Task: estimate the r²SCAN+rVV10 with HSE06 band edges result for monolayer antimonene on Td-WTe2 (remark: this method failed a lab check: a barrier's change between two contacts, against spectra).
Answer: Schottky barrier height for electrons 1.32 eV and Schottky barrier height for holes 0.152 eV

Q: What does r²SCAN+rVV10 with HSE06 band edges give for a cubic CdS(110)/hexagonal YCuO2(11-22) stack, lattice match 2?
A: The VBO (CdS relative to YCuO2) is -0.226 eV and the CBO (CdS relative to YCuO2) is -2.04 eV.

Q: What does r²SCAN+rVV10 give for cubic LaZn(100) on orthorhombic SrSnO3(010) (remark: this method failed a lab check: work of separation)?
A: The work of interfacial separation is 3.43 J/m².

Q: What does r²SCAN+rVV10 give for cubic MgS(100) on α-CdP2(100)?
A: The work of interfacial separation is 0.557 J/m², the closest atomic contact across the interface is 2.72 Å and the interfacial dipole shift is -0.318 eV.

Task: estimate the r²SCAN+rVV10 with HSE06 band edges result for the cubic TiN(100)/cubic AlSb(100) interface, lattice match 2 (remark: this method failed a lab check: a barrier's change between two metals on one substrate).
Answer: Schottky barrier height for electrons 1.30 eV and Schottky barrier height for holes 0.254 eV

Q: What does r²SCAN+rVV10 with HSE06 band edges give for a hexagonal ZnO(10-10)/rhombohedral Ga2O3(01-12) stack, lattice match 2?
A: The VBO (ZnO relative to Ga2O3) is 1.26 eV and the CBO (ZnO relative to Ga2O3) is -0.851 eV.

Q: What does r²SCAN+rVV10 give for cubic BaTe(100) on rhombohedral RbTmO2(0001)?
A: The work of interfacial separation is 0.150 J/m², the closest atomic contact across the interface is 3.85 Å and the interfacial dipole shift is 1.08 eV.

Q: What does an estimate of the branch point (r²SCAN) give for BiMgCdInO6 in R3?
A: The charge neutrality level (CNL) measured from the top of the valence band is 2.76 eV.

Q: What does r2SCAN give for NdMg2Si2 in P4/mmm?
A: The formation energy per atom is -0.49 eV atom⁻¹.

Q: What does r²SCAN+rVV10 with HSE06 band edges give for a cubic CaF2(110)/orthorhombic perovskite NaMgF3(001) stack?
A: The VBO (CaF2 relative to NaMgF3) is 1.25 eV and the CBO (CaF2 relative to NaMgF3) is 1.14 eV.

Q: What does r²SCAN+rVV10 with HSE06 band edges give for Fm-3m CdF2(111) on F-43m GaP(111)A, fit 3?
A: The VBO (CdF2 relative to GaP) is -4.11 eV and the CBO (CdF2 relative to GaP) is -1.10 eV.

Q: What does r²SCAN with HSE06 band edges give for ZrC/Cd2SeTe(001) (remark: this method failed a lab check: a barrier's change between two contacts on one III–V crystal; this method failed a lab check: a barrier's change between two nitrides or other such compounds on Si or Ge)?
A: The Schottky barrier height for electrons is 0.0851 eV and the Schottky barrier height for holes is 1.01 eV.

Task: estimate the r²SCAN+rVV10 with HSE06 band edges result for Fm-3m Al(110) on Pnma YFeO3(001) (remark: this method failed a lab check: a barrier's change between two metals on one substrate).
Answer: Schottky barrier height for electrons 0.953 eV and Schottky barrier height for holes 2.68 eV

Task: estimate the r²SCAN with HSE06 band edges result for a Pt3Si gate on a-ZrO2 (remark: a learned potential made the glass; doubtful).
Answer: Schottky barrier height for holes 3.10 eV

Task: estimate the HSE06 with spin–orbit coupling result for the In0.625Ga0.375As0.875P0.125/Al0.5In0.5As heterojunction (substrate: InP(001)).
Answer: CBO (Al0.5In0.5As relative to In0.625Ga0.375As0.875P0.125) 0.531 eV, VBO (In0.625Ga0.375As0.875P0.125 relative to Al0.5In0.5As) 0.239 eV, theoretical band gap Eg of In0.625Ga0.375As0.875P0.125 0.659 eV and theoretical band gap Eg of Al0.5In0.5As 1.43 eV

Q: What does HSE06 with spin–orbit coupling give for the Cd0.75Zn0.25Se/ZnTe0.625Se0.375 heterojunction (substrate: Cd0.75Zn0.25Se(001))?
A: The CBO (ZnTe0.625Se0.375 relative to Cd0.75Zn0.25Se) is 0.879 eV, the VBO (Cd0.75Zn0.25Se relative to ZnTe0.625Se0.375) is -0.632 eV, the theoretical band gap Eg of Cd0.75Zn0.25Se is 1.54 eV and the theoretical band gap Eg of ZnTe0.625Se0.375 is 1.78 eV.